{"formula": "Zn2NBr", "sg": "Pna2_1", "case": "n-type carriers", "xc": "HSE06 + SOC", "peak τ-scaled power factor σS²/τ at 300 K [×10¹⁰ W/(m K² s)]": 2.0, "peak τ-scaled power factor σS²/τ at 600 K [×10¹⁰ W/(m K² s)]": 5.6, "peak τ-scaled power factor σS²/τ at 900 K [×10¹⁰ W/(m K² s)]": 10}
{"formula": "delafossite AgRhO2", "sg": "R-3m", "case": "electrons", "xc": "r2SCAN + SOC", "remark": "The undoped crystal's own electrons and holes change the coefficient by 10 μV/K or more up to 10¹⁹ per cm³ at 900 K, and the second set's often at heavier doping and lower temperature too. Those values hang on the gap, and on giving electrons and holes the same relaxation time. r2SCAN usually makes a gap too narrow. HSE06 gives these bands a gap of 2.12 eV", "peak τ-scaled power factor σS²/τ at 300 K [×10¹⁰ W/(m K² s)]": 18, "peak τ-scaled power factor σS²/τ at 600 K [×10¹⁰ W/(m K² s)]": 50, "peak τ-scaled power factor σS²/τ at 900 K [×10¹⁰ W/(m K² s)]": 89}